dielectric-dependent r2SCAN hybrid on r2SCAN geometries gives Sb on As's site at the Ga core of the perfect 60° dislocation in GaAs (space group F-43m) (Burgers vector 1/2⟨110⟩, line along ⟨110⟩, glide plane (111), core structure: glide set, with a 5/7 ring and a single period, one defect per 16.0 Å of line) (remark: the same calculation in r2SCAN missed its lab check in Si) a binding energy to the dislocation in charge state 0 (positive = attractive) of 0.57 eV.

HSE06 on r2SCAN geometries predicts that S on C's site at the C core of the basal 90° Shockley partial in SiC (space group P63mc) (4H polytype, Burgers vector 1/3⟨1-100⟩, line along ⟨11-20⟩, glide plane (0001), core structure: glide set, with the single-period reconstruction, one defect per 12.3 Å of line) (remark: the same calculation in r2SCAN missed its lab check in Si; the clean core has a lower form, which was corrected for) has a binding energy to the dislocation (positive = attractive) at a Fermi level 0.51 eV above the VBM of 0.87 eV and a binding energy to the dislocation (positive = attractive) at a Fermi level 2.61 eV above the VBM of 3.27 eV.

dielectric-dependent r2SCAN hybrid on r2SCAN geometries gives perfect 60° dislocation with an interstitial La at its core, in cubic Si (space group Fd-3m) (Burgers vector 1/2⟨110⟩, line along ⟨110⟩, glide plane (111), core structure: glide set, with a 5/7 ring and its core atoms paired along the line, one defect per 15.4 Å of line) (remark: the same calculation in r2SCAN missed its lab check) a binding energy to the dislocation in charge state +1 (positive = attractive) of 4.34 eV.